HgLa2PbSi2 in #44; PW91; D(E) averaged from about 0.2 eV below to about 0.2 eV above EF 0.387 states/eV per atom
Ba2MnS3 in #174, keeping the Ba2CuS3 lattice; GGA-PBE (remark: doubtful); D(E) averaged from about 0.2 eV below to about 0.2 eV above EF 0.186 states/eV per atom; spin polarization P close to the Fermi level 52.50 %
Cu3Mn in #65, uniaxial strain ε = -0.75% along [010]; GGA-PBE (remark: not the ground state); D(E) averaged from about 0.2 eV below to about 0.2 eV above EF 0.456 states/eV per atom; Fermi-surface average of vF 4.504 10⁵ m/s; spin polarization P close to the Fermi level -36.24 %; maximum local spin moment 3.372 Bohr magnetons
Ga2BN2Sb in P3m1; LAK; D(E) averaged from about 0.2 eV below to about 0.2 eV above EF 0.127 states/eV per atom